{"compound": "Mn at the [1-100](11-24) STGB in hcp Ru (tilt axis [1-100], boundary plane (11-24))", "system": "solute on the Ru site 1.2 Å away from the interface plane, boundary area of 0.65 nm² per solute atom", "method": "r2SCAN", "remark": "this method missed its lab check", "ΔE_seg (bulk Ru substitutional reference, negative = exothermic segregation) [eV]": -0.28}
{"compound": "chromium segregated at the Ru(0001)∥O-terminated α-quartz SiO2(0001) coincidence interface", "system": "areal solute density 1/0.82 nm⁻², commensurate 13:4 surface cells, θ = 13.9°, ε(SiO2) = -0.9%, -0.9%", "method": "PBEsol", "remark": "not checked against measurements; an idealized interface, with no sites tried inside the SiO2", "impurity segregation energy from substitutional solution in bulk ruthenium, energetically most favourable site (negative if bound) [eV]": -0.90}
{"compound": "Zr at the Ru/TiN coincidence phase boundary, (0001) plane of Ru against the N-terminated (111) plane of TiN", "system": "most compressed Ru site, solute density 1/1.01 nm⁻², coincidence cell 16:13, twist 13.9°, ε(TiN) = 0.3%, 0.3%", "method": "r2SCAN", "remark": "not checked against measurements; an idealized interface, with no sites tried inside the TiN", "ΔE_seg (bulk Ru substitutional reference, negative = exothermic segregation) [eV]": -2.45}